Q: What does r2SCAN give for interstitial H next to interstitial O in monoclinic ZrO2 (P21/c) (charge +1, at a 3-fold site of O, C1 symmetry, local vibrational mode: the 3rd highest of 3, a bend or wag of H across its bond to O)?
A: The harmonic wavenumber is 895 cm-1.

Q: What does rev-vdW-DF2//r²SCAN+rVV10 give for the reaction [C8H17S]* + MoO2Cl2 → Cl* + [C8H17S]MoO2Cl at a full inhibitor layer of 1-octanethiol (bound by OctSH + OH* → C8H17S* + H2O; 4.5 per nm²), less one molecule per cell, on amorphous Al2O3 with 7.2×10¹⁴ OH/cm² (in-plane cell area 1.11 nm²) (remark: not checked against measurements; from a constrained structure, not a true saddle; one patch of a glass that a learned potential made; the slab has a lower form; the true top may be higher)?
A: The transition-state energy (relative to the separated reactants) is -0.28 eV and the activation barrier (from the adsorbed state) is 0.44 eV.